DFT results

We ran PBE+D3 on GaAlN2 in P4/mmm (+2.4% biaxial strain in the (001) plane, other dimensions held) and found that its calculated lowest direct bandgap is 1.604 eV.